Q: What does DFT (PBEsol) give for tetragonal Mg2 Sc1 Zn1 (I4/mmm)?
A: The electrical resistivity due to phonon scattering at 300 K along the least resistive direction is 16.52 μΩ cm, the resistivity anisotropy ρ_max/ρ_min is 1.02, the electron-phonon resistivity at 77 K in the Ziman approximation is 2.45 μΩ cm, the relative temperature coefficient of the electron-phonon resistivity, d(ln ρ)/dT, at 300 K is 0.368 % per K, the Drude relaxation time at 300 K is 21.3 fs and the PBEsol plasma energy is 3.71 eV.

Q: What does DFT (PBEsol) give for monoclinic Hf2 Se3 (Cc)?
A: The electrical resistivity due to phonon scattering at 300 K along the least resistive direction is 71.41 μΩ cm, the resistivity anisotropy ρ_max/ρ_min is 7.03, the electron-phonon resistivity at 77 K in the Ziman approximation is 22.25 μΩ cm, the relative temperature coefficient of the electron-phonon resistivity, d(ln ρ)/dT, at 300 K is 0.343 % per K, the Drude relaxation time at 300 K is 4.5 fs and the PBEsol plasma energy is 3.26 eV.

Q: What does DFT (PBEsol) give for hexagonal N2 Si1 Ti3 (P63/mmc)?
A: The electrical resistivity due to phonon scattering at 300 K along the least resistive direction is 42.06 μΩ cm, the resistivity anisotropy ρ_max/ρ_min is 1.27, the electron-phonon resistivity at 77 K in the Ziman approximation is 3.05 μΩ cm, the relative temperature coefficient of the electron-phonon resistivity, d(ln ρ)/dT, at 300 K is 0.457 % per K, the Drude relaxation time at 300 K is 10.9 fs and the PBEsol plasma energy is 3.14 eV.

Task: estimate the DFT (PBEsol) result for hexagonal Ag4 Al6 Ba1 (P-6m2).
Answer: electrical resistivity due to phonon scattering at 300 K along the least resistive direction 11.09 μΩ cm, resistivity anisotropy ρ_max/ρ_min 2.22, electron-phonon resistivity at 77 K in the Ziman approximation 2.74 μΩ cm, relative temperature coefficient of the electron-phonon resistivity, d(ln ρ)/dT, at 300 K 0.366 % per K, Drude relaxation time at 300 K 14.5 fs and PBEsol plasma energy 4.39 eV

Q: What does r2SCAN meta-GGA give for monoclinic Ca1 Ge2 N2 Sr2 (P21/m)?
A: The electrical resistivity due to phonon scattering at 300 K along the least resistive direction is 11.01 μΩ cm.

Q: What does DFT (PBEsol) give for trigonal Hf1 N4 Zr3 (P-3m1)?
A: The electrical resistivity due to phonon scattering at 300 K along the least resistive direction is 13.80 μΩ cm, the resistivity anisotropy ρ_max/ρ_min is 2.55, the electron-phonon resistivity at 77 K in the Ziman approximation is 1.69 μΩ cm, the relative temperature coefficient of the electron-phonon resistivity, d(ln ρ)/dT, at 300 K is 0.459 % per K, the Drude relaxation time at 300 K is 33.0 fs and the PBEsol plasma energy is 2.53 eV.

Task: estimate the r2SCAN meta-GGA result for Pd5BiSe2 (I4/mmm).
Answer: electrical resistivity due to phonon scattering at 300 K along the least resistive direction 29.34 μΩ cm

Task: estimate the DFT (PBEsol) result for trigonal N3 Y1 Zr2 (P-3m1).
Answer: electrical resistivity due to phonon scattering at 300 K along the least resistive direction 14.72 μΩ cm, resistivity anisotropy ρ_max/ρ_min 1.16, electron-phonon resistivity at 77 K in the Ziman approximation 1.09 μΩ cm, relative temperature coefficient of the electron-phonon resistivity, d(ln ρ)/dT, at 300 K 0.453 % per K, Drude relaxation time at 300 K 7.9 fs and PBEsol plasma energy 6.33 eV